{"compound": "Ag diffusion along the coincidence interface of Ru(0001) with Ti-terminated TiN(111)", "system": "commensurate 16:13 interface supercell, rotated 13.9°, TiN strained 0.3%/0.3%", "method": "DFT-r2SCAN", "remark": "this method missed its lab check; an idealized interface", "ΔE for moving the solute from its most stable bulk Ru site to the segregation site (negative = downhill) [eV]": -0.75}
{"compound": "Hf diffusion along the (10-12)[1-210] symmetric tilt grain boundary in hcp Ru", "method": "DFT-PBEsol", "remark": "the same calculation in r2SCAN missed its lab check", "ΔE for moving the solute from its most stable bulk Ru site to the segregation site (negative = downhill) [eV]": -0.93}